Calculated properties

## one adsorbed Mo atom on a (110)-oriented Cu substrate compressed by 1.5% along both in-plane directions
r2SCAN+rVV10 results
remark: the adatom is metastable, as it's lower once it enters or rearranges the surface; functionals disagree on its spin
distance to the nearest Cu atom (at its lowest site): 2.60 Å
height above the clean surface's outermost atom (at its lowest site): 1.43 Å
Bader charge (at its lowest site): 0.40 e
magnitude of its Hirshfeld spin moment (at its lowest site): 3.71 μB